Within r2SCAN+rVV10, the reaction H* + H* → H2(g) (recombinative desorption) at two bonded surface atoms (B-H and N-H) on otherwise unpassivated GaN(10-10) surface (slab model with a 1.32 nm² lateral cell) is found to have a R(H-H) in the transition-state geometry, new bond of 0.97 Å, a transition-state interatomic distance of the B–H bond broken in the reaction of 1.46 Å, a transition-state interatomic distance of the N–H bond broken in the reaction of 1.46 Å and a lower limit of the transition-state imaginary frequency of 1352 1/cm.